Simulation summary

Al diffusion along the Σ5 (001) twist grain boundary in bcc Mo was studied in RPBE (remark: the same calculation in r2SCAN missed its lab check), where its segregation energy from its most stable site in bulk Mo (negative if bound) equals -0.23 eV.